Calculations on Ga6S7 (P3m1, No. 156) with PBEsol yield a volume of 21.5 Å³/atom.
Calculations on HPSi2 (Pnma, No. 62) with r2SCAN yield a volume of 18.5 Å³/atom.
With r2SCAN, we obtain for Ba2Li2MoO6 (C2/m, No. 12) a volume of 13.2 Å³/atom.
With r2SCAN, we obtain for AuBi2O4Pr (P4/mmm, No. 123) a volume of 17.7 Å³/atom.